When the (100) surface of Ca2GeSe4 [Pnma] (against: water) is calculated with band alignment (HSE06, as a correction to r2SCAN+rVV10) (remark: about 0.6 eV less on a face of like energy), the HSE06 driving force for water oxidation at pH 7 is 1.69 eV.
When a LiMgBeAlTe4(110) slab [I-4, No. 82] (against: water) is calculated with band alignment (HSE06, as a correction to r2SCAN+rVV10) (remark: from the mean of two faces 0.3 eV apart; about 0.5 eV less on a face of like energy), the HSE06 driving force for water oxidation at pH 7 is 0.77 eV and the minimum HSE06 band-edge margin of the lowest-energy surface for straddling the water redox potentials at neutral pH is 0.77 eV.
We ran band alignment (HSE06, as a correction to r2SCAN+rVV10) on a Li6Cd2ZnSi3Se12(116) slab [I-4, No. 82] (remark: about 0.4 eV less on a face of like energy) and found that its HSE06 driving force for water oxidation at pH 7 is 1.86 eV.
We ran band alignment (HSE06, as a correction to r2SCAN+rVV10) on a tetragonal perovskite KNbO3(100) slab (against: water) (remark: about 1.8 eV more on a face of like energy; a learned potential puts a cut that couldn't be used 0.21 J/m² lower) and found that its HSE06 driving force for water oxidation at pH 7 is 0.37 eV.
We ran band alignment (HSE06, as a correction to r2SCAN+rVV10) on a MgAl2SiP4(010) slab [Pmn21, No. 31] (against: water) (remark: about 0.3 eV less on a face of like energy) and found that its HSE06 driving force for water oxidation at pH 7 is 0.73 eV.
When the (013) surface of Tl3InZr2O10 [P21/m] (against: water) is calculated with band alignment (HSE06, as a correction to r2SCAN) (remark: about 0.4 eV less on a face of like energy), the HSE06 driving force for water oxidation at pH 7 is 2.49 eV.
When a chalcopyrite LiAlTe2(101) slab (against: water) is calculated with band alignment (HSE06, as a correction to r2SCAN+rVV10) (remark: from the mean of two faces 0.9 eV apart; about 0.3 eV more on a face of like energy), the HSE06 driving force for water oxidation at pH 7 is 0.59 eV and the minimum HSE06 band-edge margin of the lowest-energy surface for straddling the water redox potentials at neutral pH is 0.59 eV.
We ran band alignment (HSE06, as a correction to r2SCAN+rVV10) on the (-111) surface of N2H8ThW6S20Br14 [P-1] (remark: about 0.7 eV more on a face of like energy) and found that its HSE06 driving force for water oxidation at pH 7 is 0.57 eV.